{"formula": "PbHfO3", "sg": "R3c", "case": "gap: HSE06, wavelength: 589, thickness: 500", "xc": "an independent-particle absorption spectrum (r2SCAN, shifted to HSE06's gap)", "Abbe value": 23.9}
{"formula": "AgLuF4", "sg": "I4/mcm, tetragonal", "case": "gap: HSE06, wavelength: 589, thickness: 500", "xc": "an independent-particle absorption spectrum (r2SCAN, shifted to HSE06's gap)", "Abbe value": 66.9}
{"formula": "Ta2CaO6", "sg": "Pmc21, orthorhombic", "case": "gap: HSE06, wavelength: 589, thickness: 500", "xc": "an independent-particle absorption spectrum (r2SCAN, shifted to HSE06's gap)", "Abbe value": 28.8}
{"formula": "thortveitite-type In2Si2O7", "case": "gap: HSE06, wavelength: 589, thickness: 500", "xc": "an independent-particle absorption spectrum (r2SCAN, shifted to HSE06's gap)", "Abbe value": 54.0}
{"formula": "EuSO4", "sg": "I41/a, tetragonal", "case": "gap: HSE06, wavelength: 589, thickness: 500", "xc": "an independent-particle absorption spectrum (r2SCAN, shifted to HSE06's gap)", "Abbe value": 41.9}
{"formula": "HfONH", "sg": "Pnma, orthorhombic", "case": "gap: HSE06, wavelength: 589, thickness: 500", "xc": "an independent-particle absorption spectrum (r2SCAN+D4, shifted to HSE06's gap)", "Abbe value": 35.8}
{"formula": "o-HfO2", "sg": "Pca21, orthorhombic", "case": "gap: HSE06, wavelength: 589, thickness: 500", "xc": "an independent-particle absorption spectrum (r2SCAN, shifted to HSE06's gap)", "Abbe value": 50.3}
{"formula": "M-type TaLuO4", "case": "gap: HSE06, wavelength: 589, thickness: 500", "xc": "an independent-particle absorption spectrum (r2SCAN, shifted to HSE06's gap)", "Abbe value": 43.5}
{"formula": "ZnLi2SiS4", "sg": "I-4, tetragonal", "case": "gap: HSE06, wavelength: 1030, thickness: 500", "xc": "an independent-particle absorption spectrum (r2SCAN+rVV10, shifted to HSE06's gap)", "Abbe value": 25.0}
{"formula": "NaSi2BO6", "sg": "C2, monoclinic", "case": "gap: HSE06, wavelength: 589, thickness: 500", "xc": "an independent-particle absorption spectrum (r2SCAN, shifted to HSE06's gap)", "Abbe value": 89.0}
{"formula": "LuTlF6", "sg": "P-6, hexagonal", "case": "gap: HSE06, wavelength: 589, thickness: 500", "xc": "an independent-particle absorption spectrum (r2SCAN+rVV10, shifted to HSE06's gap)", "Abbe value": 53.7}
{"formula": "LuDyS3", "sg": "R3, rhombohedral", "case": "gap: HSE06, wavelength: 589, thickness: 500", "xc": "an independent-particle absorption spectrum (PBE, shifted to HSE06's gap)", "Abbe value": 12.7}
{"formula": "SrEu2Cl6", "sg": "P-3m1", "case": "gap: HSE06, wavelength: 589, thickness: 500", "xc": "an independent-particle absorption spectrum (r2SCAN, shifted to HSE06's gap)", "Abbe value": 36.2}
{"formula": "KRbO", "sg": "Pnma, orthorhombic", "case": "gap: HSE06, wavelength: 589, thickness: 500", "xc": "an independent-particle absorption spectrum (r2SCAN+rVV10, shifted to HSE06's gap)", "Abbe value": 24.6}
{"formula": "Bi2O5Se", "sg": "Cc, monoclinic", "case": "gap: HSE06, wavelength: 589, thickness: 500", "xc": "an independent-particle absorption spectrum (r2SCAN+rVV10, shifted to HSE06's gap)", "Abbe value": 21.3}
{"formula": "LuGaO3", "sg": "P63/mmc", "case": "gap: HSE06, wavelength: 589, thickness: 500", "xc": "an independent-particle absorption spectrum (r2SCAN, shifted to HSE06's gap)", "Abbe value": 44.2}